Simulation summary

We ran transition-state theory on r²SCAN+rVV10 on dicarbonyl(cyclopentadienyl)cobalt adsorbed on clean W(110) (1.13 nm² cell, gas at 10 Pa) (remark: the adsorbed molecule has a nearly broken bond) and found that its common logarithm of the fraction of sites occupied by the intact molecule at equilibrium at 250 °C, disregarding reactions is 0.0.

We ran r2SCAN meta-GGA on an Os-for-Al substitution (Os_Al) in alpha-alumina (net spin 1 μB at charge 0 and 0 μB at charge -1) and found that its ΔQ (0/-1) is 1.29 amu^½ Å and its largest single-atom relaxation between charge states 0 and -1 is 0.08 Å.

We ran PBE0-D3(BJ)//ωB97X-D3(BJ) on the gas-phase dissociation BMe2F → BMe2 + F (remark: not checked against measurements) and found that its bond dissociation energy (BDE) at 0 K is 7.11 eV.

When Ga- and F-doped o-Hf0.5Zr0.5O2 (Pca2₁), Ga on 3.12% of cation sites and F on 1.56% of anion sites (stress-free, one quasi-random Zr16Hf15GaO63F cell, uniform polarization reversal with the polar and spacer layers swapping roles) is calculated with DFT (PBEsol) (remark: not checked against measurements), the ΔE between final and initial polarization states, E_final − E_initial, with dopants kept on their original sites is 15.3 meV per formula unit and the half the switched polarization along c is 51.5 μC cm⁻².

When the gas-phase proton-transfer reaction InCl3 + HI → InCl2I + HCl is calculated with CCSD(T)//ωB97X-D3(BJ) (remark: the same calculation in ωB97M-V missed its lab check on activation energies; its basis overbinds saddles with such heavy atoms, so the barrier is probably too low), the enthalpy of activation at 298 K (singlet pathway, from separated reactants) is -19.6 kJ/mol.

We ran RPBE//rev-vdW-DF2 on CH2CHCHCH2(ads) on Ru(10-11) (remark: the same calculation in rev-vdW-DF2 missed its lab check) and found that its adsorption energy (negative values indicate binding) is -1.27 eV and its ΔE_form (ref. CH4(g) and H2(g)) is 3.79 eV.

We ran RPBE on rev-vdW-DF2 geometries on one Li atom on free-standing monolayer 1H-TaS2 with O in place of one S of the upper face (remark: not checked against measurements) and found that its activation energy for passing through the sheet from above, starting from the landing site is 3.80 eV and its energy barrier for penetration through the sheet from below, measured from the landing site is 3.71 eV.

We ran r²SCAN-D4//ωB97X-D3(BJ) on gaseous WI5 (name: tungsten pentaiodide) (remark: not checked against measurements) and found that its ionisation energy (vertical) is 7.47 eV and its adiabatic electron affinity is 3.50 eV.

When the head-to-tail 90° domain wall on (101) in polar orthorhombic (Pca21) Hf0.5Zr0.5O2 (a twin that exchanges a and c, by the operation (c,-b,a), cations ordered in planes that alternate along b) is calculated with r²SCAN+rVV10 (remark: not checked against measurements), the calculated E_gap (of a single domain, on the supercell's k-mesh) is 4.6 eV, the calculated E_gap (with the walls, on the supercell's k-mesh) is 4.1 eV, the valence-band edge shift with respect to the single domain is 0.31 eV, the conduction band offset relative to a single domain is -0.13 eV and the size of the potential step across the wall is 0.13 eV.

When an O atom (bonded to 2 In and 1 Ga at 1.85 to 2.20 Å) in a-InGaZnO4 obtained at a quenching rate of 3 K ps⁻¹ (defect-free, quenched sample 4) is calculated with HSE06 on r²SCAN geometries (remark: such values missed their lab check; a learned potential made the glass), the nuclear quadrupole coupling constant C_Q of ¹⁷O is 5.50 MHz.

We ran HISS on Hg on Zr's site in monoclinic ZrO2 (space group P21/c) (net spin 0 μB at charge 0 and 1 μB at charge -1, in a metastable form at charge -1) (remark: one charge is never the lowest (negative U); such values missed their lab check) and found that its vertical optical transition energy for electron ionization at q = -1 is 3.00 eV.

We ran r²SCAN-D4//ωB97X-D3(BJ) on gaseous SeH(OMe) (name: hydrido(methoxo)selenium) (remark: not checked against measurements) and found that its ionisation energy (vertical) is 9.11 eV, its ionization energy (adiabatic) is 8.53 eV, its adiabatic electron affinity is 0.84 eV and its vertical photodetachment energy of the anion is 2.17 eV.